First-principles data

CsNaLiAs (R3m) | PBEsol | incompressibility: 14 GPa
HfCu₃S₄ (I4̄2m, No. 121) | PET-MAD-S 1.6 (machine-learned potential) | incompressibility: 82 GPa